We ran DFT-r2SCAN on a (1 1 $\bar{1}$)-oriented surface of sodium silicide (NaSi) [C2/c, no. 15] and found that its γ$_{surf}$ is 0.32 J m⁻². We ran DFT-r2SCAN on a (0001)-oriented surface of hafnium telluride (Hf$_{2}$Te) [P6$_{3}$/mmc, no. 194] and found that its γ$_{surf}$ is 1.06 J m⁻². When a (1 0 2)-oriented surface of intermetallic TmFeAl [Amm2, no. 38] is calculated with DFT-r2SCAN, the γ$_{surf}$ is 1.65 J m⁻². When a (0 0 1)-oriented surface of GeLa$_{2}$S [I4$_{1}$/amd, no. 141] is calculated with r2SCAN+rVV10, the γ$_{surf}$ is 0.79 J m⁻². We ran DFT-r2SCAN on a (1 0 2)-oriented surface of BeGeN$_{2}$ [I$\bar{4}$2d, no. 122] and found that its γ$_{surf}$ is 2.44 J m⁻². When a (0 1 0)-oriented surface of AsCl$_{4}$Cs$_{10}$S$_{8}$Sb [Imm2, no. 44] is calculated with DFT-r2SCAN, the γ$_{surf}$ is 0.17 J m⁻². When a (2 1 0)-oriented surface of hafnium rhodium germanide (HfRhGe) [Pnma, no. 62] is calculated with DFT-r2SCAN, the γ$_{surf}$ is 1.79 J m⁻². When a (0 1 0)-oriented surface of strontium tin oxide (SrSn$_{2}$O$_{3}$) [Pcca, no. 54] is calculated with r2SCAN+rVV10, the γ$_{surf}$ is 0.08 J m⁻². When a (1 1 0)-oriented surface of strontium zinc molybdenum oxide (Sr$_{2}$ZnMoO$_{6}$) [I4/m, no. 87] is calculated with DFT-r2SCAN, the γ$_{surf}$ is 1.06 J m⁻². When the (30-31) surface of CaNi3Al2 [P6/mmm] (no spin) is calculated with r2SCAN+rVV10, the γ$_{surf}$ is 1.86 J m⁻². We ran r2SCAN+rVV10 on a (2 0 1)-oriented surface of intermetallic YNiGa [Pnma, no. 62] (spin-paired calculation) and found that its γ$_{surf}$ is 1.59 J m⁻². We ran DFT-r2SCAN on a (1 $\bar{1}$ 0)-oriented surface of hafnium tungsten oxide (HfWO$_{4}$) [P$\bar{1}$, no. 2] and found that its γ$_{surf}$ is 1.59 J m⁻².